DFT results

Compound & Symmetry & Case & Functional & Remark & Result \\
\hline
Ag1 Al1 Y1 & #187 & neutral Y-site vacancy (V_Y) (site 1 of 2), 36-atom cell, from the pure elements & PBEsol & doubtful: a label or description may not fit the structure that was computed & energy of formation 3.0 eV \\
Y6Al2N & Fm-3m & (111) surface, 11.0 Å film & HSE06 & doubtful: it includes the strain energy of another functional's geometry & surface energy σ 1.1 J/m^2 \\
As1 Au2 Ba4 P1 & #10 & substitutional S on the P site (S_P), 1 in 4 & r2SCAN+D3(BJ) & - & substitutional energy -2.3 eV \\
Ca6Pt2Au & P-31m & - & PET-MAD-S 1.6 (machine-learned potential) & - & atomic volume 33 Å³ per atom \\
Al1 As4 In3 & #156 & (11-20) surface plane, 6.3 Å film & optPBE-vdW & doubtful: it includes the strain energy of another functional's geometry & surface energy σ 0.6 J/m^2 \\
Al4 Ca2 Ga3 Zn1 & #115 & neutral Ga-site vacancy (V_Ga) (4-fold site), 30-atom cell & vdW-DF2 & - & DOS near E_F (about ±0.4 eV) 0.324 states/eV per atom \\
Ca2 Ge1 P2 & #36 & neutral P interstitial (P_i), 30-atom cell, from the pure elements & PBEsol & - & energy of formation 1.2 eV \\
double perovskite Cs2AgAuCl6 & #139 & (100) surface plane, 14.4 Å film & r2SCAN & - & surface energy σ 0.2 J/m^2 \\
Ba1 Mn1 P2 S8 & #147 & (11-20) surface plane, 8.7 Å film & HSEsol & - & E_vac − E_CBM 5.9 eV \\
H1 Na2 P1 Zn1 & #11 & (010) surface plane, 9.9 Å film & LDA & doubtful: it includes the strain energy of another functional's geometry & surface energy σ 0.7 J/m^2 \\
Au1 In2 Pd8 & #12 & - & HSE06 & - & DOS near E_F (about ±0.4 eV) 0.332 states/eV per atom \\
Ni3 Ta2 Zn1 & #194 & (10-10) surface plane, 12.6 Å film & r2SCAN & - & surface energy σ 2.8 J/m^2 \\